Computed values

reaction [Fe(H2O)6]³⁺ + C2H7NO ⇌ [Fe(C2H7NO)(H2O)5]³⁺ + H2O in aqueous solution, ligand, in any protonation state: ethanolamine by r²SCAN-D4/SMD//B3LYP-D4 with no outer waters (remark: the same calculation in ωB97M-V/SMD missed its lab check; the method's mean absolute error on like measurements is 8.8 log units) => log10 of the binding constant at 25 °C 16.3
the aqueous equilibrium [MoCl4(H2O)2] + Cl⁻ ⇌ [MoCl5(H2O)]⁻ + H2O by r²SCAN-D4/SMD//B3LYP-D4 with 12 explicit outer waters (remark: the same calculation in ωB97M-V/SMD missed its lab check; the method's mean absolute error on like measurements is 1.9 log units) => log10 of the binding constant at 25 °C -4.2
aqueous-phase complex formation equilibrium [Au(H2O)4]³⁺ + C6H4N3⁻ ⇄ [Au(C6H5N3)(OH)(H2O)2]²⁺ + H2O, ligand, in any protonation state: benzotriazole by r²SCAN-D4/SMD//B3LYP-D4 with no outer waters (remark: the same calculation in ωB97M-V/SMD missed its lab check; the method's mean absolute error on like measurements is 8.8 log units) => log10 of the binding constant at 25 °C 44.2
formation of [Ru(C3H4N2)(OH)(H2O)4]⁺ from [Ru(H2O)6]²⁺ and C3H3N2⁻ with release of H2O in aqueous solution, ligand, in any protonation state: pyrazole by DLPNO-CCSD(T)/CBS//B3LYP-D4 plus ωB97M-V/SMD solvation with no outer waters (remark: the same calculation in ωB97M-V/SMD missed its lab check; the method's mean absolute error on like measurements is 9.5 log units) => log10 of the binding constant at 25 °C 18.4
the aqueous equilibrium [Zn(NH2OH)(H2O)5]²⁺ + NH2OH ⇌ [Zn(NH2OH)2(H2O)4]²⁺ + H2O, ligand, in any protonation state: hydroxylamine by PBE0-D3(BJ)/SMD//B3LYP-D4 with 12 explicit outer waters (remark: the same calculation in ωB97M-V/SMD missed its lab check; the method's mean absolute error on like measurements is 2.2 log units) => log10 of the binding constant at 25 °C 4.4
[Co(H2O)6]³⁺(aq) + C3H2O4²⁻(aq) ⇌ [Co(C3H2O4)(H2O)4]⁺(aq) + 2 H2O, ligand, in any protonation state: malonate by DLPNO-CCSD(T)/CBS//B3LYP-D4 plus ωB97M-V/SMD solvation with no outer waters (remark: the same calculation in ωB97M-V/SMD missed its lab check; the method's mean absolute error on like measurements is 9.5 log units) => log10 of the binding constant at 25 °C 35.1
[Cd(H2O)7]²⁺ + C2H4NO2⁻ = [Cd(C2H4NO2)(H2O)4]⁺ + 3 H2O (aqueous), ligand, in any protonation state: glycinate by PBE0-D3(BJ)/SMD//B3LYP-D4 with 12 explicit outer waters (remark: the same calculation in ωB97M-V/SMD missed its lab check; the method's mean absolute error on like measurements is 2.2 log units) => log10 of the binding constant at 25 °C 9.8
aqueous equilibrium [Hf(H2O)8]⁴⁺ + Cl⁻ ⇌ [HfCl(H2O)7]³⁺ + H2O by PBE0-D3(BJ)/SMD//B3LYP-D4 with 12 explicit outer waters (remark: the same calculation in ωB97M-V/SMD missed its lab check; the method's mean absolute error on like measurements is 2.2 log units) => log10 of the binding constant at 25 °C -5.3